Q: What does r2SCAN molecular dynamics give for the recoil ejection of AlO from the surface of O-modified Al(111) (3.6 O nm⁻² added to the bare surface) (whole AlO group kicked away from the surface along its normal, ligands shared with neighbours included, 6 Al-Al, 1 Al-O and 2 O-Al surface bonds, Al 0.61 Å below the topmost atom, 0.83 nm² slab cell at 0 K, single trajectory, 12.33 eV recoil)?
A: The normal component of the AlO kinetic energy after 175.65 fs is 1.05 eV.